Relaxed structures from a DFT study of the reaction Ta-N + NH3 → Ta-NH2 + H-N of one molecule with one Ta-N bond in amorphous Ta3N5

They can include metastable forms, forms that only their symmetry keeps from distorting, and reference structures, such as a clean host or a free molecule. Many lattices were held, and may come from another functional. Learned potentials proposed many of the starting structures, and made any amorphous part.

A cell of the film with the gas or its products, at a minimum along the reaction's path (3 H, 71 N and 42 Ta atoms), relaxed in r2SCAN+rVV10:
116
Lattice="11.4739 -0.0054 -0.1285 -0.0057 10.9407 -0.2157 -0.1286 -0.2214 11.2567" pbc="T T T"
N 1.297 8.038 -0.159
Ta 4.037 4.337 -0.054
H 4.499 0.663 0.141
Ta 6.953 5.054 0.071
N 3.863 7.238 0.249
N 10.663 3.221 0.513
Ta 2.125 1.732 0.623
Ta 10.977 8.64 0.602
N 10.02 10.357 0.581
N 9.87 7.06 0.92
N 5.731 8.827 0.898
N 7.582 3.405 1.037
N 7.086 6.719 1.007
N 6.602 0.633 1.098
N 2.581 3.568 1.051
Ta 10.555 1.344 1.212
Ta 10.947 5.092 1.196
N 5.051 5.046 1.449
Ta 2.333 7.589 1.522
N 3.408 0.608 1.616
N 1.204 5.993 1.552
Ta 5.229 10.509 1.739
N 0.817 1.086 2.161
Ta 5.334 7.104 2.194
N 0.777 8.96 2.325
N 3.512 9.092 2.452
Ta 8.438 6.856 2.649
Ta 2.001 10.548 2.579
N 9.403 1.632 2.773
N 0.375 4.058 2.827
Ta 2.229 4.687 2.804
N 9.495 4.966 2.757
Ta 8.351 3.245 2.875
N 3.432 6.494 2.968
Ta 5.35 4.107 3.241
N 6.672 5.825 3.361
N 7.703 8.453 3.355
N 3.618 3.339 3.547
N 6.567 2.607 3.566
N 5.767 10.628 3.596
N 10.173 7.523 3.852
N 5.319 7.772 4.235
Ta 10.844 4.293 4.35
Ta 3.391 8.344 4.314
Ta 0.085 8.755 4.382
N 1.998 10.289 4.459
N 10.481 10.421 4.516
Ta 10.045 1.404 4.734
N 1.905 4.703 4.805
Ta 6.747 9.244 4.844
N 9.035 3.334 4.857
N 1.712 7.529 4.915
Ta 5.922 1.342 4.981
N 0.121 2.481 5.082
N 5.091 4.672 5.113
Ta 6.192 6.267 5.406
N 8.145 5.913 5.464
N 4.048 1.665 5.582
Ta 3.449 3.741 5.678
N 11.036 5.524 5.845
Ta 9.664 6.996 5.856
N 4.018 9.346 5.896
N 8.532 8.779 6.021
N 6.984 0.083 6.112
Ta 3.075 0.155 6.227
Ta 1.648 6.053 6.184
N 6.842 2.547 6.327
N 11.252 8.522 6.291
Ta 9.943 10.126 6.487
Ta 7.938 4.046 6.629
N 6.213 8.089 6.646
N 9.775 1.222 6.681
N 3.507 5.788 6.745
Ta 0.393 2.357 7.087
N 1.495 0.812 7.234
N 1.657 3.839 7.188
N 6.469 5.281 7.285
Ta 7.767 1.272 7.648
Ta 4.687 8.938 7.76
N 4.332 3.282 7.868
N 9.539 7.072 7.924
Ta 7.727 8.496 8.023
N 3.862 -0.02 8.113
N 11.184 10.334 8.148
N 8.601 3.124 8.157
Ta 4.767 5.155 8.166
N 8.591 10.283 8.217
N 1.069 6.505 8.255
Ta 0.167 8.323 8.402
N 11.261 2.933 8.701
N 4.256 7.356 8.817
N 1.99 9.05 8.89
Ta 4.518 1.665 9.016
Ta 0.996 4.654 8.959
Ta 1.599 0.064 9.125
N 6.491 1.277 9.096
N 6.107 9.175 9.086
N 2.672 5.021 9.823
Ta 9.368 6.565 9.818
N 7.621 7.364 9.767
Ta 10.019 10.573 9.813
Ta 9.773 3.342 9.905
Ta 2.565 7.12 9.892
N 10.412 8.468 9.88
N 2.665 1.614 10.004
N 5.454 5.442 10.075
N 8.413 4.794 10.21
N 10.959 5.102 10.199
H 3.811 10.179 10.206
H 5.46 10.362 10.303
Ta 5.754 7.592 10.431
N 9.032 1.331 10.524
N 4.572 -0.091 10.561
N 0.418 0.442 10.748
N 5.168 2.718 10.796
Ta 6.985 1.654 11.1

A cell of the film with the gas or its products, at a minimum along the reaction's path (3 H, 71 N and 42 Ta atoms), relaxed in r2SCAN+rVV10:
116
Lattice="11.4739 -0.0054 -0.1285 -0.0057 10.9407 -0.2157 -0.1286 -0.2214 11.2567" pbc="T T T"
N 1.352 8.106 -0.165
Ta 4.041 4.372 -0.061
Ta 6.972 5.008 0.054
N 3.874 7.213 0.246
N 10.681 3.235 0.499
N 10.05 10.373 0.546
Ta 11.014 8.664 0.59
Ta 2.116 1.783 0.659
N 6.488 0.568 0.91
N 9.901 7.087 0.914
N 7.611 3.341 0.985
N 2.587 3.632 1.043
N 7.143 6.66 0.998
N 5.821 8.737 0.992
Ta 10.524 1.365 1.203
Ta 10.963 5.119 1.18
N 5.076 5.032 1.449
Ta 2.367 7.621 1.52
N 1.201 6.051 1.57
Ta 5.162 10.489 1.625
N 3.36 0.736 1.715
N 0.766 1.125 2.168
Ta 5.39 7.08 2.206
N 0.772 9.008 2.332
N 3.472 9.161 2.432
Ta 8.478 6.861 2.63
Ta 1.983 10.626 2.615
N 9.5 4.971 2.729
N 9.376 1.637 2.764
Ta 8.344 3.264 2.847
N 0.388 4.089 2.821
Ta 2.232 4.737 2.809
N 3.456 6.535 2.968
Ta 5.343 4.124 3.25
N 7.725 8.446 3.349
N 6.695 5.822 3.364
N 6.561 2.624 3.529
N 3.61 3.365 3.562
N 5.753 10.633 3.555
N 10.196 7.524 3.837
N 5.333 7.801 4.226
Ta 10.844 4.311 4.341
Ta 3.419 8.401 4.299
Ta 0.092 8.768 4.357
N 2.021 10.352 4.495
N 10.492 10.44 4.503
Ta 10.05 1.425 4.724
N 9.039 3.348 4.838
N 1.919 4.75 4.806
Ta 6.765 9.274 4.808
Ta 5.926 1.327 4.913
N 1.745 7.577 4.9
N 0.128 2.504 5.078
N 5.095 4.712 5.119
Ta 6.212 6.301 5.404
N 8.156 5.919 5.46
N 4.079 1.682 5.602
Ta 3.459 3.774 5.678
N 11.048 5.543 5.83
Ta 9.667 7.013 5.85
N 4.036 9.375 5.922
N 7.056 0.119 6.041
N 8.548 8.793 6.01
Ta 1.653 6.104 6.171
Ta 3.108 0.176 6.257
N 6.842 2.556 6.304
N 11.261 8.527 6.271
Ta 9.959 10.14 6.47
Ta 7.933 4.049 6.611
N 6.223 8.128 6.647
N 9.795 1.243 6.671
N 3.507 5.851 6.752
Ta 0.401 2.373 7.084
N 1.664 3.857 7.182
N 1.544 0.861 7.277
N 6.481 5.316 7.282
Ta 7.779 1.284 7.617
N 4.325 3.359 7.802
Ta 4.692 8.972 7.791
N 9.546 7.075 7.91
Ta 7.729 8.524 8.023
N 8.582 3.124 8.149
N 11.232 10.354 8.124
N 3.874 0.002 8.219
Ta 4.785 5.235 8.159
N 8.617 10.305 8.193
N 1.065 6.513 8.254
Ta 0.181 8.346 8.371
N 11.246 2.973 8.68
N 4.295 7.372 8.848
N 2.018 9.019 8.81
Ta 4.53 1.818 8.941
Ta 0.996 4.673 8.948
N 6.433 1.233 9.036
Ta 1.686 0.051 9.123
N 6.13 9.216 9.101
N 2.685 5.035 9.806
Ta 9.399 6.585 9.799
N 7.659 7.406 9.776
Ta 10.065 10.59 9.783
Ta 9.768 3.353 9.903
Ta 2.576 7.118 9.87
N 10.441 8.485 9.859
N 2.805 1.585 10.075
N 5.489 5.474 10.07
N 8.432 4.818 10.187
N 10.979 5.123 10.208
H 4.831 9.87 10.153
N 9.038 1.333 10.483
Ta 5.808 7.58 10.46
N 0.479 0.464 10.721
N 5.206 2.781 10.706
H 3.755 0.077 10.826
H 3.321 9.449 10.812
N 4.11 10.093 10.853
Ta 6.968 1.619 11.001

A cell of the film with the gas or its products, at a minimum along the reaction's path (3 H, 71 N and 42 Ta atoms), relaxed in r2SCAN+rVV10:
116
Lattice="11.4739 -0.0054 -0.1285 -0.0057 10.9407 -0.2157 -0.1286 -0.2214 11.2567" pbc="T T T"
Ta 7.001 1.724 -0.053
N 1.259 8.015 -0.121
Ta 3.986 4.482 0
Ta 6.919 4.995 0.057
N 3.829 7.186 0.259
N 10.573 3.193 0.544
Ta 10.955 8.634 0.635
N 9.969 10.338 0.622
Ta 2.195 1.701 0.673
N 9.858 7.031 0.906
N 5.734 8.821 0.867
N 7.481 3.346 1.044
N 7.055 6.681 1.004
N 2.598 3.546 1.06
Ta 10.6 1.301 1.227
Ta 10.927 5.053 1.204
N 7.058 0.559 1.403
N 5.03 5.1 1.504
Ta 5.391 10.591 1.546
N 3.463 0.593 1.631
N 1.206 5.952 1.567
Ta 2.319 7.559 1.551
N 0.87 1.059 2.173
Ta 5.308 7.144 2.204
N 0.786 8.974 2.336
N 3.529 9.035 2.464
Ta 8.403 6.83 2.623
Ta 2.089 10.527 2.594
N 9.465 4.935 2.741
N 9.467 1.621 2.812
Ta 8.355 3.183 2.842
N 0.365 4.033 2.84
Ta 2.221 4.663 2.832
N 3.417 6.484 3.01
Ta 5.358 4.117 3.262
N 7.704 8.462 3.295
N 6.657 5.849 3.373
N 6.574 2.621 3.592
N 3.63 3.321 3.587
N 5.747 10.658 3.583
N 10.172 7.516 3.842
N 5.319 7.8 4.252
Ta 3.377 8.331 4.338
Ta 10.83 4.279 4.363
Ta 0.072 8.762 4.358
N 2.044 10.311 4.481
N 10.479 10.422 4.518
Ta 10.064 1.413 4.76
N 1.905 4.698 4.823
Ta 6.738 9.278 4.755
N 9.041 3.324 4.853
N 1.68 7.524 4.91
Ta 5.901 1.321 4.974
N 0.138 2.49 5.133
N 5.097 4.676 5.134
Ta 6.202 6.279 5.392
N 8.154 5.919 5.457
N 4.036 1.641 5.665
Ta 3.454 3.741 5.69
Ta 9.671 7.002 5.841
N 11.034 5.521 5.852
N 8.529 8.766 5.999
N 3.937 9.299 5.969
N 6.975 0.084 6.113
Ta 1.635 6.062 6.187
Ta 3.059 0.128 6.29
N 6.845 2.555 6.326
N 11.251 8.546 6.288
Ta 9.91 10.115 6.472
Ta 7.944 4.051 6.602
N 6.25 8.086 6.615
N 9.775 1.215 6.704
N 3.5 5.816 6.74
Ta 0.42 2.337 7.141
N 1.652 3.84 7.218
N 6.479 5.308 7.287
N 1.566 0.815 7.353
Ta 7.774 1.29 7.622
Ta 4.799 8.872 7.725
N 4.337 3.336 7.877
N 9.578 7.101 7.936
Ta 7.763 8.464 8.018
N 8.644 3.161 8.12
N 4.129 -0.049 8.206
Ta 4.785 5.22 8.157
N 8.537 10.261 8.214
N 11.072 10.339 8.172
N 1.058 6.537 8.261
Ta 0.091 8.311 8.397
N 11.294 2.883 8.767
N 4.227 7.381 8.827
H 3.603 10.534 8.803
Ta 0.963 4.673 8.97
N 1.888 9.104 8.983
N 6.52 1.393 9.072
Ta 4.626 1.869 9.097
N 6.155 9.142 9.118
Ta 1.379 0.067 9.274
N 7.629 7.314 9.76
Ta 9.895 10.548 9.845
Ta 9.725 3.293 9.913
N 2.609 5.061 9.851
Ta 9.371 6.546 9.852
Ta 2.515 7.166 9.901
N 10.376 8.466 9.92
N 2.735 1.39 10.046
N 5.451 5.474 10.061
H 5.517 10.367 10.099
N 8.408 4.769 10.249
N 10.934 5.064 10.206
Ta 5.764 7.576 10.428
N 8.928 1.303 10.504
H 4.122 0.253 10.785
N 0.294 0.476 10.844
N 5.132 2.875 10.808
N 5.12 0.132 10.955

A cell of the film after the reaction (3 H, 71 N and 42 Ta atoms), relaxed in r2SCAN+rVV10:
116
Lattice="11.4739 -0.0054 -0.1285 -0.0057 10.9407 -0.2157 -0.1286 -0.2214 11.2567" pbc="T T T"
N 1.267 8.034 -0.123
Ta 7.008 1.728 -0.026
Ta 3.991 4.497 0.027
Ta 6.912 4.982 0.087
N 3.819 7.144 0.279
N 10.567 3.198 0.561
Ta 10.952 8.627 0.639
N 9.981 10.338 0.625
Ta 2.207 1.686 0.679
N 9.845 7.037 0.925
N 5.715 8.818 0.877
N 7.036 6.68 1.027
N 7.512 3.343 1.068
N 2.588 3.539 1.057
Ta 10.602 1.305 1.237
Ta 10.91 5.058 1.224
N 7.062 0.554 1.426
N 5.025 5.115 1.538
N 3.471 0.585 1.644
N 1.184 5.955 1.574
Ta 2.311 7.549 1.56
Ta 5.393 10.593 1.556
N 0.88 1.056 2.173
Ta 5.288 7.162 2.23
N 0.77 8.961 2.349
N 3.526 9.02 2.471
Ta 2.085 10.509 2.587
Ta 8.377 6.84 2.652
N 9.488 1.621 2.832
N 0.359 4.016 2.838
Ta 2.209 4.658 2.832
N 9.468 4.945 2.778
Ta 8.376 3.19 2.867
N 3.389 6.486 3.034
Ta 5.362 4.136 3.283
N 7.661 8.465 3.323
N 6.629 5.872 3.408
N 6.586 2.643 3.608
N 3.621 3.349 3.584
N 5.742 10.67 3.609
N 10.135 7.53 3.859
N 5.284 7.813 4.29
Ta 10.871 4.261 4.388
Ta 3.338 8.327 4.36
Ta 0.047 8.758 4.368
N 2.038 10.3 4.47
N 10.456 10.414 4.55
Ta 10.064 1.411 4.79
N 1.851 4.68 4.829
Ta 6.698 9.286 4.792
N 9.064 3.319 4.88
N 1.643 7.514 4.928
Ta 5.893 1.346 4.979
N 0.156 2.456 5.166
N 5.08 4.676 5.157
Ta 6.165 6.289 5.436
N 8.117 5.928 5.479
N 4.017 1.67 5.609
Ta 3.431 3.736 5.683
N 11.008 5.532 5.86
Ta 9.641 7.003 5.86
N 8.485 8.771 6.03
N 3.84 9.27 6.024
N 6.912 0.094 6.175
Ta 1.611 6.049 6.202
Ta 3.052 0.154 6.268
N 6.852 2.559 6.343
N 11.22 8.532 6.306
Ta 9.892 10.103 6.505
Ta 7.944 4.061 6.614
N 9.782 1.206 6.741
N 6.165 8.102 6.67
N 3.474 5.791 6.753
Ta 0.423 2.304 7.181
N 1.623 3.826 7.227
N 6.461 5.301 7.313
N 1.624 0.81 7.4
H 5.254 0.152 7.582
Ta 7.785 1.311 7.658
Ta 4.673 8.857 7.792
N 4.317 3.302 7.906
N 9.559 7.092 7.948
N 4.325 0.067 8.05
Ta 7.696 8.481 8.045
N 8.655 3.18 8.131
Ta 4.767 5.191 8.178
N 8.534 10.258 8.248
N 11.107 10.326 8.187
N 1.045 6.52 8.274
Ta 0.095 8.301 8.404
N 11.29 2.868 8.797
N 4.225 7.304 8.863
N 1.973 9.064 8.922
Ta 0.947 4.658 8.987
N 6.547 1.426 9.114
N 6.082 9.137 9.14
Ta 4.609 1.857 9.154
Ta 1.447 0.017 9.292
N 7.61 7.331 9.771
Ta 9.718 3.303 9.932
N 2.591 5.034 9.868
Ta 9.355 6.55 9.855
Ta 2.505 7.134 9.909
N 10.379 8.456 9.921
Ta 9.919 10.549 9.854
N 2.777 1.333 10.05
N 5.449 5.445 10.08
H 5.573 10.362 10.128
N 10.919 5.07 10.217
N 8.393 4.778 10.267
N 8.952 1.301 10.523
Ta 5.75 7.555 10.452
H 4.142 0.168 10.739
N 0.34 0.448 10.85
N 5.148 2.886 10.874
N 5.137 0.126 10.966

A cell of the film with the gas or its products, at a minimum along the reaction's path (3 H, 71 N and 42 Ta atoms), relaxed in r2SCAN+rVV10:
116
Lattice="11.496 -0.0152 -0.0199 -0.0121 10.8739 -0.235 -0.017 -0.2345 10.8884" pbc="T T T"
N 4.467 7.463 -0.052
N 0.653 0.639 0.288
H 9.204 6.322 0.335
Ta 2.378 1.893 0.388
N 0.993 3.432 0.419
Ta 2.472 7.932 0.417
N 4.473 1.341 0.639
N 9.449 7.263 0.649
Ta 10.241 3.748 0.722
N 8.336 4.465 0.807
H 10.469 7.286 0.757
Ta 6.699 1.035 0.907
Ta 10.21 0.527 0.989
N 6.781 7.156 1.248
N 9.235 9.664 1.238
N 0.818 8.433 1.408
N 3.372 9.447 1.55
Ta 1.742 4.932 1.574
H 9.063 7.348 1.59
N 8.523 1.412 1.82
Ta 5.119 8.313 1.771
N 6.004 10.065 1.786
N 2.287 1.08 2.208
Ta 6.978 5.272 2.212
N 0.11 5.628 2.207
N 2.759 6.603 2.194
Ta 1.277 10.244 2.161
Ta 4.211 0.438 2.302
N 10.614 3.207 2.65
N 11.002 0.151 2.822
N 6.008 1.502 2.82
N 5.239 4.59 2.858
N 2.204 3.932 3.184
Ta 0.85 7.403 3.166
Ta 9.626 9.665 3.231
N 7.693 3.645 3.524
N 5.003 7.345 3.485
N 10.485 7.952 3.533
Ta 9.118 2.303 3.56
N 7.645 6.287 3.726
Ta 3.714 5.75 3.818
N 7.742 9.016 3.848
N 1.548 9.299 3.867
Ta 6.717 -0.067 3.99
Ta 11.462 4.461 4.048
N 3.897 1.398 4.18
Ta 5.68 3.025 4.152
N 1.663 6.113 4.541
N 8.69 0.493 4.633
N 10.21 5.722 4.647
N 5.29 9.798 4.589
Ta 6.404 7.946 4.743
Ta 2.522 2.659 4.794
N 4.08 4.016 5.127
Ta 8.243 5.068 5.122
N 10.628 9.719 5.224
N 9.957 3.118 5.259
N 0.991 1.136 5.428
N 6.202 1.348 5.442
Ta 10.22 7.579 5.584
Ta 1.075 10.065 5.634
N 1.04 3.899 5.821
N 3.917 6.465 5.797
Ta 4.391 0.423 5.947
N 6.686 3.778 5.884
N 6.691 6.217 6.022
Ta 9.126 10.563 6.215
N 0.483 7.696 6.328
Ta 11.348 2.353 6.424
N 3.028 9.885 6.43
Ta 1.842 5.846 6.513
N 3.182 2.041 6.595
Ta 5.152 4.878 6.7
N 8.778 8.598 6.677
N 9.204 6.04 6.794
N 6.107 8.629 6.805
Ta 6.676 2.219 7.248
Ta 4.259 7.705 7.317
Ta 7.62 7.154 7.508
N 10.192 0.927 7.567
N 7.575 0.262 7.683
N 0.69 9.969 7.793
N 5.07 0.804 7.91
N 2.975 4.559 7.906
N 2.471 7.33 7.887
N 0.411 5.672 8.027
N 5.444 3.5 8.189
N 8.208 2.877 8.275
N 5.159 6.278 8.311
Ta 3.729 2.337 8.37
N 0.592 2.562 8.373
Ta 0.614 7.988 8.406
Ta 6.229 9.847 8.395
Ta 2.745 9.996 8.452
Ta 10.029 5.779 8.654
N 4.463 9.192 8.851
N 7.933 5.712 9.101
Ta 0.157 0.724 9.208
N 10.28 7.616 9.158
Ta 8.54 1.093 9.298
N 7.211 8.183 9.252
N 2.442 0.889 9.375
Ta 1.109 4.185 9.377
N 9.959 10.374 9.641
Ta 3.85 5.178 9.68
N 1.803 8.768 9.806
Ta 7.348 3.934 9.911
N 3.161 3.342 10.12
N 10.728 4.672 10.111
N 7.415 10.424 10.139
Ta 6.276 6.685 10.303
Ta 8.912 8.87 10.3
N 7.037 2.024 10.36
N 10.03 1.927 10.496
N 2.122 5.759 10.528
N 5.698 4.743 10.587

A cell of the film with the gas or its products, at a minimum along the reaction's path (3 H, 71 N and 42 Ta atoms), relaxed in r2SCAN+rVV10:
116
Lattice="11.496 -0.0152 -0.0199 -0.0121 10.8739 -0.235 -0.017 -0.2345 10.8884" pbc="T T T"
N 4.593 7.609 0.003
N 0.707 0.693 0.308
H 9.13 6.596 0.287
Ta 2.428 1.907 0.405
N 8.534 7.41 0.421
Ta 2.626 7.943 0.433
N 1.068 3.459 0.458
N 4.526 1.31 0.636
Ta 10.217 3.89 0.808
N 8.309 4.498 0.833
Ta 6.526 0.999 0.861
Ta 10.287 0.612 1.034
N 9.388 9.691 1.206
H 8.557 7.584 1.425
N 0.899 8.452 1.406
Ta 1.809 4.948 1.594
N 3.374 9.495 1.629
N 6.118 10.052 1.582
N 6.39 6.933 1.702
N 8.484 1.247 2
Ta 5.095 8.476 2.113
N 2.33 1.118 2.238
N 0.137 5.615 2.189
N 2.869 6.62 2.228
Ta 1.329 10.226 2.179
Ta 7.053 5.161 2.328
Ta 4.192 0.447 2.442
N 10.629 3.18 2.68
N 6.026 1.56 2.762
N 11.058 0.174 2.876
N 5.26 4.565 2.969
Ta 0.822 7.407 3.111
N 2.175 3.929 3.217
Ta 9.688 9.689 3.24
Ta 9.161 2.223 3.583
N 7.731 3.544 3.628
N 10.488 7.939 3.552
N 7.71 9.013 3.64
Ta 6.79 -0.027 3.819
N 7.823 6.176 3.849
Ta 3.746 5.77 3.893
N 5.021 7.4 3.869
N 1.553 9.298 3.886
N 4.963 10.079 3.91
Ta 0.015 4.462 4.071
N 3.952 1.564 4.181
Ta 5.629 2.989 4.17
N 1.644 6.145 4.532
N 8.748 0.412 4.704
N 10.267 5.686 4.69
Ta 6.696 7.737 4.703
Ta 2.483 2.711 4.835
N 4.033 4.03 5.154
Ta 8.344 4.891 5.242
N 9.941 3.134 5.348
N 10.69 9.669 5.268
N 6.26 1.127 5.442
N 1.029 1.157 5.476
Ta 10.278 7.52 5.605
Ta 1.119 10.064 5.655
Ta 4.404 0.393 5.83
N 6.602 3.628 5.907
N 1.066 3.917 5.866
N 3.845 6.357 5.89
N 6.699 6.021 6.047
Ta 9.174 10.502 6.235
N 0.53 7.682 6.405
N 3.091 9.862 6.394
Ta 11.346 2.354 6.481
Ta 1.854 5.885 6.502
N 8.697 8.476 6.511
N 3.299 1.996 6.596
N 6.11 8.619 6.644
Ta 5.081 4.773 6.776
N 9.251 5.979 6.858
Ta 6.69 2.104 7.237
Ta 4.334 7.664 7.304
Ta 7.569 6.991 7.462
N 10.265 0.915 7.584
N 7.669 0.26 7.656
N 0.79 9.968 7.817
N 5.125 0.722 7.931
N 3.093 4.501 7.921
N 2.546 7.31 7.935
N 0.483 5.695 8.11
N 8.205 2.853 8.234
N 5.538 3.426 8.327
N 5.255 6.259 8.294
Ta 6.27 9.883 8.289
Ta 3.773 2.325 8.407
N 0.627 2.583 8.416
Ta 2.868 10 8.43
Ta 0.709 7.988 8.483
Ta 10.104 5.839 8.739
N 4.558 9.137 8.817
N 7.992 5.66 9.113
Ta 0.251 0.703 9.2
N 10.334 7.686 9.226
N 7.242 8.104 9.214
Ta 8.615 1.142 9.348
N 2.519 0.882 9.39
Ta 1.167 4.194 9.432
H 7.997 7.388 9.389
N 10.048 10.492 9.648
Ta 3.928 5.219 9.684
Ta 7.264 3.898 9.796
N 1.932 8.804 9.831
N 7.413 10.452 10.002
N 3.208 3.356 10.135
N 10.799 4.739 10.188
Ta 8.914 9.043 10.306
N 7.199 2.057 10.466
N 9.979 2.026 10.639
N 5.692 4.8 10.63
N 2.213 5.786 10.554
Ta 6.392 6.665 10.657

A cell of the film after the reaction (3 H, 71 N and 42 Ta atoms), relaxed in r2SCAN+rVV10:
116
Lattice="11.496 -0.0152 -0.0199 -0.0121 10.8739 -0.235 -0.017 -0.2345 10.8884" pbc="T T T"
N 4.669 7.517 0.058
N 0.699 0.664 0.31
H 9.324 6.574 0.264
Ta 2.421 1.887 0.414
N 8.638 7.308 0.424
N 1.062 3.439 0.483
Ta 2.672 7.923 0.458
N 4.556 1.274 0.65
Ta 10.23 3.795 0.797
N 8.313 4.45 0.842
Ta 6.539 0.965 0.87
Ta 10.254 0.541 1.008
N 9.296 9.649 1.201
H 8.671 7.47 1.429
N 0.928 8.419 1.423
Ta 1.8 4.947 1.622
N 3.42 9.455 1.629
N 6.156 10.019 1.616
N 6.506 6.896 1.729
N 8.567 1.338 1.896
Ta 5.16 8.387 2.052
N 2.345 1.075 2.223
N 0.15 5.629 2.24
Ta 1.319 10.209 2.174
N 2.864 6.605 2.254
Ta 4.206 0.405 2.447
Ta 7.079 5.1 2.379
N 10.634 3.209 2.712
N 6.066 1.515 2.783
N 11.034 0.117 2.852
N 5.267 4.545 2.975
Ta 0.841 7.409 3.149
N 2.183 3.94 3.244
Ta 9.658 9.642 3.225
Ta 9.159 2.206 3.571
N 10.486 7.922 3.569
N 7.73 3.512 3.651
N 7.686 8.967 3.735
N 5.02 7.384 3.841
Ta 6.745 -0.082 3.878
Ta 3.74 5.761 3.919
N 7.79 6.134 3.932
N 1.551 9.316 3.899
N 4.927 10.094 3.973
Ta 0.008 4.476 4.104
N 3.927 1.58 4.16
Ta 5.636 2.972 4.179
N 1.672 6.152 4.572
N 8.73 0.395 4.671
N 10.261 5.693 4.738
Ta 6.657 7.688 4.766
Ta 2.49 2.742 4.874
N 4.048 4.038 5.186
Ta 8.357 4.895 5.331
N 10.679 9.662 5.254
N 9.938 3.128 5.363
N 1.017 1.164 5.482
N 6.231 1.157 5.456
Ta 10.254 7.531 5.645
Ta 1.104 10.084 5.671
Ta 4.372 0.423 5.822
N 6.608 3.658 5.903
N 1.055 3.929 5.894
N 3.877 6.372 5.918
N 6.732 6.048 6.172
Ta 9.185 10.492 6.231
N 0.503 7.661 6.422
N 3.059 9.91 6.419
Ta 11.344 2.36 6.495
Ta 1.86 5.908 6.541
N 3.273 2.023 6.615
N 8.731 8.517 6.664
N 6.1 8.641 6.672
Ta 5.1 4.794 6.801
N 9.251 6.001 6.914
Ta 6.7 2.15 7.234
Ta 4.341 7.664 7.353
N 7.67 0.311 7.601
N 10.261 0.904 7.595
Ta 7.56 7.035 7.624
N 0.753 9.954 7.843
N 5.123 0.777 7.923
N 2.53 7.373 7.92
N 3.091 4.519 7.971
N 8.229 2.866 8.233
N 0.489 5.706 8.156
Ta 6.218 10.024 8.202
N 5.533 3.433 8.328
Ta 3.753 2.353 8.422
N 0.63 2.588 8.434
N 5.239 6.263 8.354
Ta 0.679 7.996 8.515
Ta 2.826 9.975 8.457
Ta 10.096 5.823 8.768
N 4.546 9.175 8.839
Ta 0.224 0.72 9.227
N 7.969 5.656 9.156
N 10.308 7.669 9.248
Ta 8.627 1.09 9.312
N 7.078 8.109 9.348
N 2.517 0.873 9.394
Ta 1.184 4.197 9.458
H 6.13 8.454 9.631
N 10.01 10.431 9.652
Ta 7.306 3.834 9.834
Ta 3.976 5.201 9.752
N 1.915 8.766 9.867
N 7.391 10.423 9.933
N 3.21 3.337 10.167
N 10.794 4.722 10.227
Ta 8.868 8.943 10.284
N 7.187 1.989 10.429
N 10.038 1.971 10.561
N 2.242 5.765 10.586
N 5.73 4.714 10.671
Ta 6.562 6.531 10.686
